Ag₂ZnGeTeS₃ [Cm, #8] (temperature: 300, mass of: Ag, mass: 63.5) was studied in Boltzmann equation in r2SCAN, with Ag's mass set to 63.5, where its r2SCAN Boltzmann-transport lattice thermal conductivity κ_lat at 300 K, averaged over x, y and z, with the mass of one element artificially changed equals 1.18 W/m-K, its largest eigenvalue of κ_lat (r2SCAN, phonon BTE, T = 300 K, one element's mass altered) equals 1.41 W/m-K, its κ_lat along the lowest-conductivity axis (T = 300 K, BTE, r²SCAN, mass of one atomic species changed) equals 0.90 W/m-K, its κ_lat anisotropy ratio (max/min) at 300 K from the r2SCAN phonon BTE with mass substitution on a single element equals 1.56, its κ_lat (avg., isotopically pure, 300 K, r2SCAN-BTE, mass of one element modified) equals 1.18 W/m-K and its r²SCAN BTE mode-averaged phonon linewidth normalized by frequency at 300 K with mass substitution on one element equals 5.32 %.